{"formula": "adsorbate-free Ge(100) with buckled Ge-Ge dimers in a p(2×2) arrangement", "case": "Zr atom (bonded to 4 Cl, and to Ge of the surface) of intact adsorbed ZrCl4, coverage 0.78 per nm²", "xc": "HSE06 ΔSCF on r2SCAN+rVV10 geometries", "remark": "its lab check passed, but had no case like this; its calibration, in a metal, may not carry over; less sure, as electrons probably drifted into a level that the hole pulls down; less sure for a transition metal in a compound", "binding energy E_b of the zirconium 3d5/2 level with respect to the vacuum level of the surface without adsorbates (calibrated to one measured line) [eV]": 186.14}
{"formula": "hydroxylated m-ZrO2(-111) at a bridging OH coverage of 4.5 nm⁻²", "case": "surface Zr atom (bonded to 6 O, and to F of the adsorbate; 1.6 Å below the adsorbate-free surface's top heavy atom; one of 2 alike) beside intact adsorbed HfF4, coverage 0.75 per nm²", "xc": "PBEsol ΔSCF on r2SCAN+rVV10 geometries", "remark": "its lab check passed, but had no case like this; its calibration, in a metal, may not carry over; a bond of the surface opens; less sure for a transition metal in a compound", "binding energy E_b of the zirconium 3d5/2 level with respect to the vacuum level of the surface without adsorbates (calibrated to one measured line) [eV]": 185.88}
{"formula": "amorphous Ta2O5 surface at a coverage of 4.7 OH per nm²", "case": "Zr atom (in C9H24N3Zr; bonded to 3 N, and to 2 O of the surface) of the adsorbed product of the step O-H* + Zr(NEtMe)4 → O-Zr(NEtMe)3* + HNEtMe, coverage 0.79 per nm²", "xc": "HSE06 ΔSCF on r2SCAN+rVV10 geometries", "remark": "its lab check passed, but had no case like this; one small patch, and a learned potential made the glass; the surface is metastable, as it has a lower form; its calibration, in a metal, may not carry over; the product may have lower forms; less sure for a transition metal in a compound", "binding energy E_b of the zirconium 3d5/2 level with respect to the vacuum level of the surface without adsorbates (calibrated to one measured line) [eV]": 185.34}
{"formula": "hydroxyl-covered monoclinic HfO2(-111) with OH densities of 2.3 nm⁻² (terminal) and 2.3 nm⁻² (bridging)", "case": "Zr atom (in C4H13N2OZr; bonded to O and 2 N, and to 2 O of the surface) of the adsorbed product of the step O-Zr(NMe2)3* + H2O → O-Zr(NMe2)2(OH)* + HNMe2 (earlier: Zr(NMe2)4 binds at O-H and loses NMe2 as HNMe2), coverage 0.76 per nm²", "xc": "PBEsol ΔSCF on r2SCAN+rVV10 geometries", "remark": "its lab check passed, but had no case like this; its calibration, in a metal, may not carry over; the product may have lower forms; less sure for a transition metal in a compound", "binding energy E_b of the zirconium 3d5/2 level with respect to the vacuum level of the surface without adsorbates (calibrated to one measured line) [eV]": 185.88}
{"formula": "dimerized Si(100) (2×1) with a monolayer of F, one on each dimer atom", "case": "Zr atom (in C8H24N4Zr; bonded to 4 N, and to 2 F of the surface) of reacted Zr(NMe2)4 (split into C4H12F2N2Zr (with F2 from the slab, with no bond to the surface) and 2 × C2H6N (on Si)), coverage 0.85 per nm²", "xc": "r2SCAN ΔSCF on r2SCAN+rVV10 geometries", "remark": "its lab check passed, but had no case like this; its calibration, in a metal, may not carry over; other products may be lower; less sure for a transition metal in a compound", "binding energy E_b of the zirconium 3d5/2 level with respect to the vacuum level of the surface without adsorbates (calibrated to one measured line) [eV]": 186.72}